aqueous cleavage of the Si-O bond of Si(CH3)2-O in the ring Si(CH3)2O(SiH2O) (a cluster model of a low-k organosilicate) by water, 3 additional explicit water molecules, pure water, associative mechanism / ωB97M-V/SMD//B3LYP-D4 (remark: this method missed its lab check; the change with temperature is unreliable) / overall free-energy barrier ΔG‡ (80 °C, largest climb from the reactants or any earlier minimum): 62.0 kJ/mol / log10 of the Eyring rate constant per bond (s⁻¹) in pure water at 80 °C: 3.7 / overall free-energy barrier ΔG‡ (160 °C, largest climb from the reactants or any earlier minimum): 75.4 kJ/mol / log10 of the Eyring rate constant per bond (s⁻¹) in pure water at 160 °C: 3.9